First-principles data

the reaction AlH(N(CH3)3)* → AlH* + N(CH3)3* on Al/Ru-terminated RuAl(110) / rev-vdW-DF2 (remark: this method puts whole depositions too far uphill) / reaction energy at infinite separation of the adsorbed species: 0.41 eV
dissociation of adsorbed H2O to adsorbed OH and H on Mo(321) with 1.8 preadsorbed acetylacetonate ligands per nm², 1.67 nm² cell, acac: acetylacetonate / r2SCAN+rVV10//rev-vdW-DF2 (remark: not checked against measurements; the layer has a lower arrangement that the search missed) / reaction energy at infinite separation of the adsorbed species: -2.14 eV
non-crystalline GeSe2, reaction Ge-Se + HCl → Ge-Cl + H-Se of one molecule with one Ge-Se bond, breaking one 2.5 Å bond, chosen for its low saddle-point energy, between an attacked Ge with 3 Se ligands and a leaving Se linking 2 Ge at an angle of 93° / PBE0-D3(BJ) on r2SCAN+rVV10 geometries (remark: the same calculation in r2SCAN+rVV10 missed its lab check on reaction energies; a learned potential made the glass) / energy change on reaction, starting from the free gas and the gas-free glass (negative when favoured): -0.14 eV
the reaction ZrCpCl3* + AlCl2* → ZrCpCl2* + AlCl3* on Al-terminated D023-ZrAl3(110) / optB88-vdW//rev-vdW-DF2 (remark: this method puts whole depositions too far uphill) / reaction energy at infinite separation of the adsorbed species: -0.48 eV
H-transfer step from adsorbed CH2CHCH2 to the Pt(111) surface, CH2CHCH2* → CH2CHCH* + H* / rev-vdW-DF2 (remark: not checked against measurements) / reaction energy at infinite separation of the adsorbed species: 0.13 eV
H/InN(0001), reaction In(CH3)3(g) + H* → In(CH3)2* + CH4(g) (exchange with a surface group; the molecule's C atom bonds to the surface group's H atom, and the rest of the molecule stays on the surface) at a surface In atom, 75% H coverage of the top-layer atoms, lateral cell area 1.30 nm² / HSE06-D3(BJ)//r2SCAN+rVV10 (remark: not checked against measurements; a carrier lies partly on the slab's underside; its electronic state is in doubt; other bonds change too; the product isn't quite the equation's) / reaction energy from separated reactants to separated products: -1.70 eV / reaction energy from separated reactants to adsorbed products, before desorption: -1.92 eV / desorption energy of the volatile product: 0.22 eV
dimerized Si(100)-(2×1) with one terminal Si-H bond per dimer atom, etch step (*Si)2(*SiH)Si• + SF4(g) → (*Si)2(*SiH)SiF + SF3(g) (the dangling bond taking F from SF4), A_cell = 1.18 nm² / HSE06-D3(BJ)//r2SCAN+rVV10 with a ωB97M-V cluster correction (remark: not checked against measurements; a structure isn't fully relaxed) / reaction energy from separated reactants to separated products: -1.73 eV
surface reaction CHCHC* → CHCC* + H* over ZrSi2(021), Si-terminated, axes c < a < b / RPBE//rev-vdW-DF2 (remark: not checked against measurements) / reaction energy at infinite separation of the adsorbed species: 0.30 eV
bare Ge(001)-2×1 surface, reaction BH3(g) → BH2* + H* (dissociative adsorption; BH2 goes to the Ge atom and H to the Sn atom) at neighbouring atoms of two dimers in one row (bare Ge and bare Sn), in-plane supercell area 2.56 nm² / rev-vdW-DF2//r2SCAN+rVV10 (remark: not checked against measurements) / reaction energy relative to the separated reactants: -0.60 eV
Si46N32C26H28 model of a-SiCN:H at 21 at% H, reaction Si-C + HCl → Si-Cl + H-C of one molecule with one Si-C bond, lowest obtained in a survey of bonds of the same type / r2SCAN on r2SCAN+rVV10 geometries (remark: the same calculation in r2SCAN+rVV10 missed its lab check on reaction energies; the glass is a bond-switching model; this glass's gap and easiest reactions may be those of defects; may be too high, as the bonds picked for it gave no value) / energy change on reaction, starting from the free gas and the gas-free glass (negative when favoured): -1.02 eV
organosilica glass (SiCOH) with Si:CH3 = 3:1 (model composition Si30C10O55H30), reaction Si-CH3 + HBr → Si-Br + CH4 of one molecule with one Si-CH3 bond, single site chosen for a low-energy transition state: bond length 1.83 Å, Si under attack with 3 O and 1 C neighbors, departing C with 3 H and 1 Si neighbors and angles to the bond of 110°, 110° and 112° / r2SCAN on r2SCAN+rVV10 geometries (remark: the same calculation in r2SCAN+rVV10 missed its lab check on reaction energies; the glass is a bond-switching model) / energy of reaction (referenced to the free gas and pristine glass, with the byproduct desorbed to the gas phase, negative when favorable): -0.89 eV
formation of SiH3SiH2* and H* from Si2H6* on the Ni/Si-terminated NiSi(111) slab with CO preadsorbed at a surface density of 8.6 nm⁻², slab cell with a surface area of 1.16 nm² / r2SCAN+rVV10//rev-vdW-DF2 (remark: not checked against measurements; the surface itself rearranges; the layer rearranges into a higher form than its reference, and a lower one may exist) / reaction energy at infinite separation of the adsorbed species: 0.21 eV